DFT results

1. AuCu2PSe4 (I-42m): DFT-r2SCAN computed electronic band gap 0.08 eV